Calculated properties

## orthorhombic SbBF₈ [Cmcm, #63]
r²SCAN results
ρ_calc: 3.38 g/cm3
E_compound − E_competing phases: 36 meV/atom
cohesive energy: 4.18 eV atom⁻¹

## CuInSiS4 [I-4]
r2SCAN+rVV10 results
ρ_calc: 3.72 g/cm3
E_compound − E_competing phases: -11 meV/atom
cohesive energy: 4.11 eV atom⁻¹

## monoclinic SnSi₂₃Se₄₈ [C2, #5]
rev-vdW-DF2 results
ρ_calc: 3.75 g/cm3
E_compound − E_competing phases: 24 meV/atom

## orthorhombic Sc₄Sb₃Se [Cmmm, #65]
r2SCAN+rVV10 results
ρ_calc: 5.42 g/cm3
E_compound − E_competing phases: 13 meV/atom
cohesive energy: 4.80 eV atom⁻¹
DOS at EF: 0.28 per eV per atom

## Fe4BeSi2B [I4/mcm]
r²SCAN results
ρ_calc: 6.18 g/cm3
E_compound − E_competing phases: 130 meV/atom
cohesive energy: 4.89 eV atom⁻¹
DOS at EF: 0.30 per eV per atom

## tetragonal OsGd₂ [I4/mmm, #139]
r²SCAN results
ρ_calc: 10.69 g/cm3
E_compound − E_competing phases: 43 meV/atom
cohesive energy: 5.54 eV atom⁻¹
DOS at EF: 0.43 per eV per atom

## tetragonal GaHg₂CuSe₄ [I4̄, #82], non-spin-polarized
r²SCAN results
ρ_calc: 6.95 g/cm3
cohesive energy: 2.64 eV atom⁻¹
DOS at EF: 0.004 per eV per atom

## RuIr2Te6 [C2/m]
r²SCAN results
ρ_calc: 9.61 g/cm3
E_compound − E_competing phases: 16 meV/atom
cohesive energy: 4.14 eV atom⁻¹
DOS at EF: 0.14 per eV per atom

## orthorhombic PdCuO₂ [Pmna, #53]
r²SCAN results
ρ_calc: 7.25 g/cm3
E_compound − E_competing phases: -33 meV/atom
cohesive energy: 4.13 eV atom⁻¹

## LiMg2IO6 [R3]
r²SCAN results
ρ_calc: 4.34 g/cm3
E_compound − E_competing phases: -44 meV/atom
cohesive energy: 4.12 eV atom⁻¹

## orthorhombic HoGeSi [Cmcm, #63]
r²SCAN results
ρ_calc: 7.21 g/cm3
E_compound − E_competing phases: 57 meV/atom
DOS at EF: 0.39 per eV per atom

## HfNb5C4 [C2/m]
r²SCAN results
ρ_calc: 8.59 g/cm3
E_compound − E_competing phases: 70 meV/atom
cohesive energy: 7.55 eV atom⁻¹
DOS at EF: 0.37 per eV per atom

## tetragonal Al₂ZrGe [I4/mmm, #139]
GGA-PBEsol results
ρ_calc: 5.31 g/cm3
E_compound − E_competing phases: 13 meV/atom
DOS at EF: 0.42 per eV per atom

## tetragonal Nb₅C₄N [I4/m, #87]
r²SCAN results
ρ_calc: 7.83 g/cm3
E_compound − E_competing phases: 30 meV/atom
cohesive energy: 7.49 eV atom⁻¹
DOS at EF: 0.37 per eV per atom

## monoclinic Ta₃NdO₉ [P2₁/m, #11]
r²SCAN results
ρ_calc: 8.24 g/cm3
E_compound − E_competing phases: -6 meV/atom

## monoclinic In₂Ag₂Te₃Se [C2, #5]
r2SCAN+rVV10 results
ρ_calc: 5.90 g/cm3
E_compound − E_competing phases: 6 meV/atom
cohesive energy: 3.09 eV atom⁻¹